the reaction RhO(Cp)* → RhO* + (Cp)* on Rh(111) was studied in rev-vdW-DF2 (remark: DFT didn't follow the whole path), where its Rh-C bond length in the transition state (breaking bond) equals 2.54 Å, its absolute value of the transition-state imaginary frequency, frozen slab equals 70 cm⁻¹, its q_ads(TS), net Bader charge equals -0.18 e and its ΔE_ZPE‡ for the forward reaction equals -0.07 eV.